When the gas-phase reaction Ge(NH2)2 → Ge(NH2) + NH2 is calculated with r²SCAN-D4//PBE0-D3(BJ) (remark: not checked against measurements), the ΔH_diss(298 K) of the bond is 340.0 kJ/mol.
When the gas-phase reaction Pt(CO)3(PF3) → Pt(CO)2(PF3) + CO is calculated with ωB97M-V//PBE0-D3(BJ) (remark: not checked against measurements), the ΔH_diss(298 K) of the bond is 60.1 kJ/mol, the Gibbs energy change on reaction at 298 K and 1 bar is 8 kJ/mol, the Gibbs energy change on reaction at 500 K and 1 bar is -28 kJ/mol and the Gibbs energy change on reaction at 700 K and 1 bar is -64 kJ/mol.
When the gas-phase reaction MgCp(NiPr2) → MgCp + NiPr2 is calculated with r²SCAN-D4//PBE0-D3(BJ) (remark: not checked against measurements), the ΔH_diss(298 K) of the bond is 272.5 kJ/mol.
We ran CCSD(T)//PBE0-D3(BJ) on the gas-phase reaction SnMe3(SMe) → SnMe3 + SMe (remark: not checked against measurements) and found that its ΔH_diss(298 K) of the bond is 300.9 kJ/mol.
We ran ωB97M(2)//PBE0-D3(BJ) on the gas-phase reaction SiCl2(OMe2) → SiCl2 + Me2O (remark: not checked against measurements) and found that its ΔH_diss(298 K) of the bond is 65.8 kJ/mol.
We ran PBE0-D3(BJ) on the gas-phase reaction HfCl3(Me-amd) → HfCl2(Me-amd) + Cl (Me-amd: N,N'-dimethylacetamidinato) (remark: not checked against measurements) and found that its ΔH_diss(298 K) of the bond is 496.0 kJ/mol and its reaction entropy at 298 K and 1 bar is 123 J/(mol K).
When the gas-phase reaction VO(OiPr)3 → VO(OiPr)2 + OiPr is calculated with CCSD(T)//PBE0-D3(BJ) (remark: not checked against measurements), the ΔH_diss(298 K) of the bond is 385.6 kJ/mol.
We ran PBE0-D3(BJ) on the gas-phase reaction Fe(CO)4(thf) → Fe(CO)3(thf) + CO (thf: tetrahydrofuran) (remark: this method missed its lab check; a ground state's spin is unsure) and found that its ΔH_diss(298 K) of the bond is 105.2 kJ/mol and its reaction entropy at 298 K and 1 bar is 193 J/(mol K).
When the gas-phase reaction IrCp(CO)(N2) → IrCp(CO) + N2 is calculated with CCSD(T)//PBE0-D3(BJ) (remark: not checked against measurements; a ground state's spin is unsure), the ΔH_diss(298 K) of the bond is 130.8 kJ/mol.
When the gas-phase reaction Ge(CH2tBu)Cl3 → GeCl3 + CH2tBu is calculated with ωB97M-V//PBE0-D3(BJ), the ΔH_diss(298 K) of the bond is 319.7 kJ/mol, the Gibbs energy change on reaction at 298 K and 1 bar is 260 kJ/mol, the Gibbs energy change on reaction at 500 K and 1 bar is 218 kJ/mol and the Gibbs energy change on reaction at 700 K and 1 bar is 176 kJ/mol.
When the gas-phase reaction SnCl2(py) → SnCl2 + pyridine (py: pyridine) is calculated with ωB97M(2)//PBE0-D3(BJ) (remark: not checked against measurements), the ΔH_diss(298 K) of the bond is 99.9 kJ/mol.
When the gas-phase reaction BMe2Cl → BMeCl + Me is calculated with r²SCAN-D4//PBE0-D3(BJ) (remark: not checked against measurements), the ΔH_diss(298 K) of the bond is 405.8 kJ/mol.
When the gas-phase reaction Zr(OMe)3(OEt) → Zr(OMe)2(OEt) + OMe is calculated with PBE0-D3(BJ) (remark: not checked against measurements), the ΔH_diss(298 K) of the bond is 447.1 kJ/mol and the reaction entropy at 298 K and 1 bar is 182 J/(mol K).
We ran PBE0-D3(BJ) on the gas-phase reaction FeCpCl(CO)2 → FeCpCl(CO) + CO (remark: this method missed its lab check; a ground state's spin is unsure) and found that its ΔH_diss(298 K) of the bond is 95.9 kJ/mol and its reaction entropy at 298 K and 1 bar is 178 J/(mol K).
We ran ωB97M(2)//PBE0-D3(BJ) on the gas-phase reaction Ta(NEt)F3 → Ta(NEt)F2 + F and found that its ΔH_diss(298 K) of the bond is 619.5 kJ/mol.
When the gas-phase reaction GeH3(OtBu) → GeH3 + OtBu is calculated with CCSD(T)//PBE0-D3(BJ) (remark: not checked against measurements), the ΔH_diss(298 K) of the bond is 371.8 kJ/mol.